First-principles data

According to DFT-r2SCAN, Y2ScHfP4 (P2/m) has a second-order elastic constant C11 of 203 GPa, a second-order elastic constant C12 of 51.8 GPa, a second-order elastic constant C13 of 67.9 GPa, a second-order elastic constant C22 of 203 GPa, a second-order elastic constant C23 of 67.8 GPa and a second-order elastic constant C33 of 189 GPa.

At the DFT-r2SCAN level, ScMn6Sn4Ge2 (P6/mmm) shows a second-order elastic constant C11 of 135 GPa, a second-order elastic constant C12 of 21.3 GPa, a second-order elastic constant C13 of 37.3 GPa, a second-order elastic constant C33 of 204 GPa and a second-order elastic constant C44 of 53.4 GPa.

According to DFT-r2SCAN, SnV4S8 (F-43m) has a second-order elastic constant C11 of 99.4 GPa, a second-order elastic constant C12 of 40.5 GPa and a second-order elastic constant C44 of 46.2 GPa.

According to DFT-r2SCAN, Sr2Cu4GaSi3 (P-4m2) has a second-order elastic constant C11 of 163 GPa, a second-order elastic constant C12 of 23.9 GPa, a second-order elastic constant C13 of 65.7 GPa, a second-order elastic constant C33 of 133 GPa, a second-order elastic constant C44 of 61.1 GPa and a second-order elastic constant C66 of 40.5 GPa.

At the DFT-r2SCAN level, ScHf2 (C2/c) shows a second-order elastic constant C46 of 0.8 GPa.

At the DFT-r2SCAN level, Pd8GeAs2 (C2/m) shows a second-order elastic constant C11 of 191 GPa, a second-order elastic constant C12 of 129 GPa, a second-order elastic constant C13 of 124 GPa, a second-order elastic constant C22 of 220 GPa, a second-order elastic constant C23 of 156 GPa and a second-order elastic constant C33 of 207 GPa.

At the r2SCAN+U level, FeV(P2O7)2 (P1) shows a second-order elastic constant C44 of 65.3 GPa, a second-order elastic constant C55 of 59.0 GPa, a second-order elastic constant C66 of 33.0 GPa, a second-order elastic constant C14 of -3.2 GPa, a second-order elastic constant C15 of 2.7 GPa and a second-order elastic constant C16 of 23.0 GPa.

At the DFT-r2SCAN level, CrPt2Cu (P4/mmm) shows a second-order elastic constant C11 of 300 GPa, a second-order elastic constant C12 of 166 GPa, a second-order elastic constant C13 of 167 GPa, a second-order elastic constant C33 of 268 GPa, a second-order elastic constant C44 of 115 GPa and a second-order elastic constant C66 of 124 GPa.

At the r2SCAN+rVV10 level, C2H10Br2N4OS2 (P2/c) shows a second-order elastic constant C44 of 10.8 GPa, a second-order elastic constant C55 of 5.8 GPa, a second-order elastic constant C66 of 2.4 GPa, a second-order elastic constant C15 of 0.3 GPa, a second-order elastic constant C25 of 0.9 GPa and a second-order elastic constant C35 of 2.0 GPa.

According to r2SCAN+rVV10, C8H8NO9Pr (P-1) has a second-order elastic constant C44 of 12.7 GPa, a second-order elastic constant C55 of 12.6 GPa, a second-order elastic constant C66 of 25.2 GPa, a second-order elastic constant C14 of 5.9 GPa, a second-order elastic constant C15 of 4.7 GPa and a second-order elastic constant C16 of 2.4 GPa.

According to DFT-r2SCAN, Hf3S (Cmcm) has a second-order elastic constant C44 of 55.3 GPa, a second-order elastic constant C55 of 90.9 GPa and a second-order elastic constant C66 of 65.9 GPa.

According to DFT-r2SCAN, YIr2Zn4 (P42/mnm) has a second-order elastic constant C11 of 130 GPa, a second-order elastic constant C12 of 116 GPa, a second-order elastic constant C13 of 125 GPa, a second-order elastic constant C33 of 187 GPa, a second-order elastic constant C44 of 26.6 GPa and a second-order elastic constant C66 of 39.7 GPa.